ordered Sn0.1Ge0.1Si0.8 [Imm2], uniaxial strain ε = -1% along [001] / SCAN+rVV10 / energy relative to the unstrained cell: 0.778 meV/atom / uniaxial stress, positive in tension: -1.172 GPa
Bi1 O6 Ru2 [P-31m] / SevenNet-0 (machine-learned potential) / bulk modulus: 102 GPa
cubic Laves phase ZrFe2 / r2SCAN meta-GGA / net magnetic moment: 1.18 μB per atom [experiment: saturation moment per atom = 1.04 μB (cubic Laves, polycrystal, 4.2 K, saturation magnetization)]
Cu7 Pt2 [Immm] / optB86b-vdW / density of states within about 0.2 eV of the Fermi level: 0.460 states/eV per atom
Li1 Lu1 O2 [I4_1/amd], (110) biaxial strain, ε = -0.75% / TASK / calculated band gap: 6.16 eV
Fe1 Ga1 Y1 [P4/nmm] / DFT (PBEsol) / volume: 18.3 Å³ per atom
TiNbSn2S8 [P2/m] / rev-vdW-DF2 / formation energy: -0.86 eV per atom
Cu1 Te3 Ti1 Tl1 [P2_1/m] / r2SCAN meta-GGA / formation energy: -0.56 eV per atom
ZnIn2Se4 (zinc indium selenide) [P-42m] / PBEsol+D3(BJ) / hole mass (harmonic mean over directions): 0.263 m_e
TeAsCl [C2/m] / LAK / mean electron effective mass: 0.30 electron masses
LaAgW2O8 (silver lanthanum tungstate) [I-4], uniaxial strain ε = +1.5% along [110] / HSE06 hybrid DFT / lattice constant c: 11.59 Å / density: 7.169 g/cm³ / mean distance to the nearest neighbour: 1.909 Å / shortest distance from Ag to its first shell of neighbours: 2.557 Å / longest distance from Ag to its first shell of neighbours: 2.694 Å / mean transverse strain: -0.495 %
Bi4 O12 Zr3 [I4/mmm] / MACE-MPA-0+D3(BJ) (machine-learned potential) / volume: 14.6 Å³ per atom
Cu2GeTe3 (copper germanium telluride) [Imm2], uniaxial strain ε = -0.5% along [001] / DFT (PBEsol) / volume: 26.1 Å³ per atom
Y2SiCrO8 [I-4] / MACE-MPA-0 (machine-learned potential) / lowest optical phonon at the zone centre (negative if imaginary): 139.6 cm⁻¹
Al3 Ru7 [C2/m] / r2SCAN meta-GGA / shortest distance from Ru to its first shell of neighbours: 2.529 Å / longest distance from Ru to its first shell of neighbours: 3.106 Å
Bi6O8Se [R-3] / MACE-MPA-0 (machine-learned potential) / formation energy: -1.25 eV per atom
BaTi2O5 [C2/m], at 8 GPa / r2SCAN meta-GGA / lattice constant a: 16.73 Å / lattice constant b: 3.861 Å / lattice constant c: 9.231 Å / density: 5.372 g/cm³ / mean distance to the nearest neighbour: 1.959 Å / shortest distance from O to its first shell of neighbours: 1.723 Å [experiment: BaTi2O5 (monoclinic, C2) at ambient pressure: density = 5.2 g/cm³ (single crystal)]
Al1 Na1 Se4 Si1 [I-4] / SevenNet-0 (machine-learned potential) / lowest optical phonon at the zone centre (negative if imaginary): 56.05 cm⁻¹
C3 I1 N1 [P2_1/m] / HSE06+D3 / calculated band gap: 4.36 eV
Cs1 H1 Pb1 [P2_1/m], fixed CsSnH cell / r2SCAN meta-GGA / calculated band gap: 0.68 eV
Ca2MnO3 [Immm] / WC / largest spin moment on one atom: 4.357 μB
PbHgTe2 [Amm2] / HSE06 hybrid DFT (remark: doubtful) / mean Fermi velocity: 5.273 10⁵ m/s
In1 N4 P1 Zn2 [I-4] / optB88-vdW / mean electron effective mass: 0.23 electron masses
As3 Ba2 Mn2 P1 Rh2 [C2] / DFT (PBEsol) / density of states within about 0.2 eV of the Fermi level: 0.574 states/eV per atom
Ag3 Co1 Ni4 [P4mm] / EAM (force field) / shear modulus (Hill average): 39.30 GPa / Young's modulus (Hill average): 106.4 GPa / Poisson's ratio (Hill average): 0.353 / longitudinal speed of sound in a polycrystal: 4.295 km/s / transverse speed of sound in a polycrystal: 2.046 km/s / elastic Debye temperature: 286.7 K
Fe7 Sn1 [I4/mmm] / DFT (PBEsol) / transverse speed of sound in a polycrystal: 2.989 km/s / elastic Debye temperature: 434.2 K
C10H5Cl2NO2 [P-1] / r2SCAN+D3(BJ) (remark: doubtful) / mean electron effective mass: 5.71 electron masses
Na3TaF8 (sodium octafluorotantalate) [C2/c], (100) biaxial strain, ε = +2% / GW (G0W0@PBE) / calculated band gap: 9.02 eV
Cr3 Mg1 Te8 V1 [R3m] / PET-OMat-S (machine-learned potential) / elastic constant C44: 13.04 GPa / Poisson's ratio (Hill average): 0.323 / longitudinal speed of sound in a polycrystal: 3.009 km/s / transverse speed of sound in a polycrystal: 1.537 km/s / elastic Debye temperature: 170.0 K
Ti2CrMo [P4/mmm], on the lattice of V2CrMo / r2SCAN+rVV10 / calculated band gap: 0.00 eV
O5 Ti4 [I4/m], (100) biaxial strain, ε = +1% / PBEsol+DMFT / calculated band gap: 0.00 eV
MnCo3Ni2 [Amm2] / HSE06 hybrid DFT / net magnetic moment: 1.80 μB per atom